Simulation summary

| Formula | Space group | Functional | Calculated band gap [eV] |
|---|---|---|---|
| InNH2 | No. 160 | r²SCAN+D4 | 2.35 |